Within HSE06-D3(BJ) on r2SCAN+rVV10 geometries, a bilayer of PtSSe (Se-Pt-S from the bottom) on H-MoTe2 in AbA BcA stacking (sites lettered from the bottom, anions in capitals, strained to a common lattice) (remark: not checked against measurements) is found to have a potential step ΔV (upper minus lower vacuum) of -939.7 mV.